AlCuTi2 (space group No. 123)
functional: r²SCAN
theoretical E_gap: 0.00 eV

AuLaS2 (space group No. 58)
functional: evGW0@r²SCAN
theoretical E_gap: 2.49 eV

BiCaKI6 (space group No. 149)
functional: r²SCAN+D3(BJ)-ATM
theoretical E_gap: 3.20 eV

CuIn3Sb2Te2 (space group P-4m2), -1% uniaxial strain along [100]
functional: HISS
theoretical E_gap: 0.89 eV